First-principles data

| compound | method | remark | relative energy of substitutional Al, referenced to the most stable Al state there [eV] | relative energy of the substitutional Al–vacancy pair on Cu sites, referenced to the most stable Al state there [eV] |
|---|---|---|---|---|
| diffusive transport of aluminum along the Σ3[1$\bar{1}$0](111) symmetric tilt GB in copper (fcc) | RPBE | the same calculation in r2SCAN missed its lab check | 0.00 | 0.98 |